Simulation summary

According to a dielectric-dependent hybrid with spin–orbit coupling, a β-Ga2O3/β-Al0.75In0.5Ga0.75O3 heterostructure grown on β-Al0.75In0.5Ga0.75O3(001) (remark: this method failed a lab check: barrier for holes) has a VBO (β-Ga2O3 relative to β-Al0.75In0.5Ga0.75O3) of -0.00516 eV. According to a dielectric-dependent hybrid with spin–orbit coupling, a β-Ga1.75Al0.25O3/β-Ga0.75Al1.25O3 heterostructure grown on β-AlGaO3(−201) (remark: this method failed a lab check: barrier for holes) has a VBO (β-Ga1.75Al0.25O3 relative to β-Ga0.75Al1.25O3) of 0.284 eV. According to a dielectric-dependent hybrid with spin–orbit coupling, NaSbO3/BiGaO3 on NdGaO3(001) has a VBO (NaSbO3 relative to BiGaO3) of -1.81 eV, a calculated band gap Eg of NaSbO3 of 3.60 eV and a calculated band gap Eg of BiGaO3 of 3.33 eV. According to a dielectric-dependent hybrid with spin–orbit coupling, a β-Ga1.75In0.25O3/β-Al0.25In0.5Ga1.25O3 heterostructure grown on β-Ga1.75In0.25O3(010) (remark: this method failed a lab check: barrier for holes) has a VBO (β-Ga1.75In0.25O3 relative to β-Al0.25In0.5Ga1.25O3) of -0.142 eV. According to HSE06 with spin–orbit coupling, a Ga0.8125In0.1875P/ZnSe0.5S0.5 heterostructure grown on In0.125Ga0.875P(110) has a VBO (Ga0.8125In0.1875P relative to ZnSe0.5S0.5) of 0.714 eV, a calculated band gap Eg of Ga0.8125In0.1875P of 2.13 eV and a calculated band gap Eg of ZnSe0.5S0.5 of 2.77 eV. According to a dielectric-dependent hybrid with spin–orbit coupling, β-Al0.5In0.25Ga1.25O3/β-AlIn0.5Ga0.5O3 on β-AlIn0.5Ga0.5O3(−201) (remark: this method failed a lab check: barrier for holes) has a VBO (β-Al0.5In0.25Ga1.25O3 relative to β-AlIn0.5Ga0.5O3) of -0.0105 eV. At the a dielectric-dependent hybrid with spin–orbit coupling level, a β-In0.25Al0.75GaO3/β-Al1.5In0.25Ga0.25O3 heterostructure grown on β-Al1.5In0.5O3(001) (remark: this method failed a lab check: barrier for holes) shows a VBO (β-In0.25Al0.75GaO3 relative to β-Al1.5In0.25Ga0.25O3) of 0.288 eV. At the HSE06 with spin–orbit coupling level, ZnS0.5Te0.5/In0.625Al0.375P on GaAs0.71P0.29(110) shows a VBO (ZnS0.5Te0.5 relative to In0.625Al0.375P) of 0.114 eV, a calculated band gap Eg of ZnS0.5Te0.5 of 2.21 eV and a calculated band gap Eg of In0.625Al0.375P of 1.87 eV. According to HSE06 with spin–orbit coupling, a GaN/Al0.875In0.125N heterostructure grown on AlN(0001) (remark: this method failed a lab check: barrier for holes) has a VBO (GaN relative to Al0.875In0.125N) of 0.542 eV. At the HSE06 with spin–orbit coupling level, a Zn0.875Mg0.125O/Zn0.8125Cd0.1875O heterostructure grown on Cd0.25Zn0.75O(0001) (remark: this method failed a lab check: barrier for holes) shows a VBO (Zn0.875Mg0.125O relative to Zn0.8125Cd0.1875O) of -0.230 eV. At the HSE06 with spin–orbit coupling level, a GaN/Ga0.4375Al0.5625N heterostructure grown on Ga0.4375Al0.5625N(10−10) (remark: this method failed a lab check: barrier for holes) shows a VBO (GaN relative to Ga0.4375Al0.5625N) of 0.505 eV. At the HSE06 with spin–orbit coupling level, a ZnO/Mg0.25Cd0.1875Zn0.5625O heterostructure grown on ZnO(10−10) (remark: this method failed a lab check: barrier for holes) shows a VBO (ZnO relative to Mg0.25Cd0.1875Zn0.5625O) of 0.201 eV.